arsenic vacancy (V_As) close to the interface of gallium-terminated GaAs(001) with Al2O3, 1.7 Å into the GaAs from interface 1, the upper cation-terminated (001) face of GaAs against Al2O3 | r2SCAN (remark: one site in one model; one charge is only metastable; the defect moves or rebonds away from this site; includes a wider rearrangement of the stack; the same calculation in HSE06 missed its lab check) | (-1/-2) charge transition level above the VBM of GaAs: 1.60 eV | (-1/-3) charge transition level above the VBM of GaAs: 1.04 eV